CaPuGe2O7 [C2, no. 5] by r2SCAN shifted to the HSE06 gap -> onset of direct absorption at 1 per μm 3.47 eV, computed onset above band gap 0.05 eV, onset of direct absorption at 10 per μm 5.60 eV, direct absorption at 589 nm 0.00 per μm, efficiency of an ideal solar cell 0.5 μm thick by direct absorption 0.9 %
CaCr6Ge6 [Amm2] by DFT (r2SCAN) -> field gradient Vzz (Ca) 0.42 ×10²¹ V/m², field gradient's asymmetry (Ca) 0.32, quadrupole coupling size (Ca) 0.413 MHz, highest NQR line (Ca) 0.088 MHz
C9H9NO3 [P-1] by r2SCAN+rVV10 -> electrons per atom (filled shells, C 2p) 2.8, band centre from the valence band top (filled shells, C 2p) -4.98 eV, electrons per atom (filled shells, H 1s) 0.7, band centre from the valence band top (filled shells, H 1s) -5.81 eV, electrons per atom (filled shells, O 2p) 4.3, band centre from the valence band top (filled shells, O 2p) -3.92 eV
ScP [P6_3/mmc, no. 194] by DFT (r2SCAN) -> interband ε2 (3 eV) 12, interband ε2 (5 eV) 8.3
NiPd2Pt [P4/mmm, no. 123] by DFT (r2SCAN) -> absorption of a small sphere in water (400 to 700 nm) 15 μm²/μm³, absorption of a small sphere in water (700 to 1350 nm) 2.6 μm²/μm³
Sr3GaGe3 [C2/m, no. 12] by DFT (r2SCAN) -> plasma frequency 1.52 eV, rms Fermi velocity 3.26 ×10⁵ m/s, resistivity times mean free path 74.7 ×10⁻¹⁶ Ω m², lowest plasma frequency 1.07 eV, highest plasma frequency 2.11 eV, resistivity times mean free path along best axis 41.8 ×10⁻¹⁶ Ω m²
Sr2Pt3AgZn4 [P-4m2, no. 115] by DFT (r2SCAN) -> formation energy -0.64 eV/atom
Ni2Ta9S6 [P-62m] by DFT (r2SCAN) -> resistivity times mean free path along worst axis 140 ×10⁻¹⁶ Ω m²
TaPCl10 [P-1, no. 2] by r2SCAN+rVV10 shifted to the HSE06 gap -> onset of direct absorption at 1 per μm 4.08 eV, computed onset above band gap 0.18 eV, onset of direct absorption at 10 per μm 4.38 eV, direct absorption at 589 nm 0.00 per μm, efficiency of an ideal solar cell 0.5 μm thick by direct absorption 0.0 %
Tl2O3 [R-3c] by DFT (r2SCAN) -> electrons per atom (filled shells, Tl 6s) 0.8, band centre from the Fermi level (filled shells, Tl 6s) -4.90 eV, electrons per atom (filled shells, Tl 6p) 0.7, band centre from the Fermi level (filled shells, Tl 6p) -2.60 eV, electrons per atom (filled shells, O 2p) 4.9, band centre from the Fermi level (filled shells, O 2p) -1.89 eV
Sr2Zn7In [P-4m2] by DFT (r2SCAN) -> nearest neighbours (Zn–Zn) 2.55 Å, nearest neighbours (Zn–In) 2.70 Å, nearest neighbours (Sr–Zn) 3.33 Å
Li4AlCr3O8 [P2/m, no. 10] by r2SCAN+U -> field gradient Vzz (Al) 0.37 ×10²¹ V/m², field gradient's asymmetry (Al) 0.51, quadrupole coupling size (Al) 1.29 MHz, highest NQR line (Al) 0.371 MHz
HfNb(PO4)3 [R3c] by DFT (r2SCAN) -> hole mass (in the ab plane) 6.3 m_e, hole mass (along c) 5.9 m_e
Na2Ag2NpS4 [C2/m, no. 12] by DFT (r2SCAN) -> volume 22.3 Å³/atom
CuAs2 [P2_1/c, no. 14] by DFT (r2SCAN) -> mean Bader basin volume (Cu) 14.9 Å³, mean Bader basin volume (As) 21.7 Å³
C4H12Cl4S2Zr [Cc, no. 9] by r2SCAN+rVV10 shifted to the HSE06 gap -> refractive index at long wavelengths 1.74, electronic permittivity 3.04, refractive index at 589 nm 1.78, birefringence at long wavelengths 0.066, birefringence at 589 nm 0.073, Abbe number 29
CaZr2TeO8 [Cmmm, no. 65] by DFT (r2SCAN) -> distance to the next valence band 0.50 eV
Ca2YHfSb4 [P2/m, no. 10] by r2SCAN+rVV10 -> unscreened plasma energy of free electrons 2.84 eV, least unscreened plasma energy over polarisations 2.22 eV, lowest plasmon 14.65 eV, sunlight absorbed by an opaque piece 59 %, daylight through a 10 nm film 47 %, width of hyperbolic range 0.00 eV
Pd7AsP2 [I4/mmm, no. 139] by DFT (r2SCAN) -> unscreened plasma energy of free electrons 3.80 eV, least unscreened plasma energy over polarisations 1.58 eV, lowest plasmon 16.81 eV, plasmonic quality −ε1/ε2 at 633 nm 0.18, sunlight absorbed by an opaque piece 39 %, daylight through a 10 nm film 28 %
ZnInGaSe2S2 [C2, no. 5] by DFT (r2SCAN) -> field gradient Vzz (Zn) 1.10 ×10²¹ V/m², field gradient's asymmetry (Zn) 0.78, quadrupole coupling size (Zn) 3.25 MHz, highest NQR line (Zn) 0.892 MHz, field gradient Vzz (In) -2.13 ×10²¹ V/m², field gradient's asymmetry (In) 0.16
La5CoAu2 [Pbam, no. 55] by DFT (r2SCAN) -> nearest neighbours (La–Co) 2.64 Å, nearest neighbours (La–Au) 3.09 Å
NbRu2Zn [Fm-3m, no. 225] by DFT (r2SCAN) -> reflectance (450 nm) 59 %, reflectance (550 nm) 56 %, reflectance (633 nm) 53 %, reflectance (650 nm) 53 %
BaCr5Se8 [C2/m, no. 12] by hybrid DFT (HSE06) -> computed gap of one spin 1.65 eV
Mg3FeSi2O8 [P21/c] by r2SCAN+U -> electron effective mass 19.00 m_e
CaYIrO6 [P-31c, no. 163] by DFT (r2SCAN) -> log moment slope with log volume 0.02, hydrostatic bulk modulus 79.9 GPa
La3Pt4In4 [Immm, no. 71] by DFT (r2SCAN) -> wavelength (dip in reflectance) 560 nm, reflectance (dip in reflectance) 44 %
Ca2CrTaO6 [I4/m] by r2SCAN+U -> electrons per atom (filled shells, Cr 3d) 4.1, band centre from the valence band top (filled shells, Cr 3d) -2.40 eV, electrons per atom (filled shells, Ta 5d) 2.4, band centre from the valence band top (filled shells, Ta 5d) -4.87 eV, electrons per atom (filled shells, O 2p) 5.1, band centre from the valence band top (filled shells, O 2p) -3.37 eV
YSc3Pd8Sn4 [R-3m, no. 166] by DFT (r2SCAN) -> colour CIELAB (L*) 72, colour CIELAB (a*) 6, colour CIELAB (b*) 12, colour CIELAB (C*) 14
Ba10NiTi8NbO30 [I4/mmm, no. 139] by r2SCAN+U -> electrons per atom (filled shells, Ba 5p) 5.9, band centre from the Fermi level (filled shells, Ba 5p) -10.09 eV, electrons per atom (filled shells, Ni 3d) 8.1, band centre from the Fermi level (filled shells, Ni 3d) -3.25 eV, electrons per atom (filled shells, Ti 3d) 2.0, band centre from the Fermi level (filled shells, Ti 3d) -2.89 eV
gamma-SrRh2As2 by DFT (r2SCAN) -> resistivity times mean free path along worst axis 17.0 ×10⁻¹⁶ Ω m²
Rb3NbTe3Se [R3m, no. 160] by r2SCAN+rVV10 (remark: elastically unstable) -> density 4.18 g/cm³
TbPdAs [Pnma] by DFT (r2SCAN) -> interband ε2 (0.5 eV) 7.4, interband ε2 (0.75 eV) 7.9, interband ε2 (1 eV) 13, interband ε2 (1.25 eV) 12, interband ε2 (1.5 eV) 14, interband ε2 (2 eV) 18